Computed values

We ran r2SCAN meta-GGA on the (110) surface of CuB2S4O16 in P-1 (terminated by O over O, SO (out of SO2), O (out of SO2), O, B, S and 2 O, from the bulk band edges) and found that its electron affinity χ is 7.61 eV.

We ran HSE06 hybrid DFT on the Mg_Si–Mg_Si center in beta-Si3N4 (remark: the host may rearrange around Mg_Si–Mg_Si(0)) and found that its association energy for Mg_Si^{0} + Mg_Si^{0} -> (Mg_Si-Mg_Si)^{0} (positive means attraction) is 1.82 eV.

We ran HSE06 hybrid DFT on the (11-1) surface of K4(H6TeO6)(P4O12)·2H2O in C2/c (terminated by HO (out of KHO) over half a plane of H, O, H (out of HOP), HO (out of HO3), O (out of KH2O), TeO (out of TeO2), KH2 (out of KH2O), HO3, OP (out of HOP) and O, from the bulk band edges) and found that its electron affinity χ is 2.11 eV.

When In_Cd in CdCu2SiTe2S2 in Fmm2 (at the chemical potential limit most favorable to the defect) is calculated with r²SCAN with HSE06 band edges, the formation energy in the +1 charge state with the Fermi level at the valence band maximum is 0.09 eV, the formation energy in the 0 charge state with the Fermi level at the valence band maximum is 0.83 eV and the formation energy in the -1 charge state with the Fermi level at the valence band maximum is 1.70 eV.

When the (101) surface of Ru2TbGe2 in I4/mmm (terminated by Ge over Ru) is calculated with r2SCAN meta-GGA, the vertical relaxation of surface germanium (negative towards the centre of the slab) is 0.03 Å.

When the (10-12) surface of MgSiTeO6 in P-31c (terminated by 2 O over O) is calculated with r2SCAN meta-GGA, the surface formation energy is 1.20 J/m².

When the (130) surface of In2Te2S in Imm2 (ending in In over Te, from the bulk band edges) is calculated with r²SCAN+rVV10, the E_vac − E_VBM is 6.31 eV.

When the Li_Be–V_Be center in wurtzite BeO is calculated with HSE06 hybrid DFT (remark: Li_Be–v_Be can rearrange into a lower defect), the association energy for EF at midgap (positive means attraction) is -1.18 eV, the association energy for EF at the CBM (positive means attraction) is -1.18 eV and the association energy for neutral defects (positive means attraction) is 1.07 eV.

When AmCrO6 in C2 is calculated with HSE06 hybrid DFT, the computed monolayer bandgap Eg is 2.94 eV.

We ran HSE06 hybrid DFT on the Ca_Al–Hf_Al center in AlN and found that its (2+/1+) thermodynamic transition level above the valence band edge is 0.16 eV, its (2+/1+) thermodynamic transition level below the conduction band edge is 5.44 eV, its (1+/0) thermodynamic transition level above the valence band edge is 0.63 eV, its (1+/0) thermodynamic transition level below the conduction band edge is 4.97 eV, its (0/1-) thermodynamic transition level above the valence band edge is 5.34 eV and its (0/1-) thermodynamic transition level below the conduction band edge is 0.26 eV.

We ran r²SCAN with HSE06 band edges on Sr_i in V2SrO6 in C2/m (at the chemical potential limit most favorable to the defect) (remark: further charges may be stable; The perfect crystal gains by a distortion that a defect or a carrier set off in another calculation, so it is probably unstable at 0 K, and these numbers are for the undistorted form) and found that its formation energy with the Fermi level at midgap is 2.09 eV.

When the (10-2) surface of CuTi2O10P2 in P21/c (terminated by O over Ti, from the bulk band edges) is calculated with r2SCAN meta-GGA, the E_vac − E_VBM is 7.20 eV.

We ran r2SCAN meta-GGA on the (110) surface of zircon-type YAsO4 in I41/amd (ending in 2 O over YAs) and found that its vertical relaxation of surface oxygen (negative towards the centre of the slab) is 0.05 Å.

We ran r2SCAN meta-GGA on YGdO3 in Pnma and found that its formation energy from the elements is -3.67 eV per atom.

When a disordered solid solution of Ni0.75Zn0.25TiO3 in R-3 is calculated with r²SCAN+U, the formation energy from the elements is -2.53 eV per atom.

When the (0001) surface of Co3CeB2 in P6/mmm (terminated by 3 Co over CeB2) is calculated with r2SCAN meta-GGA, the work function Φ is 4.61 eV.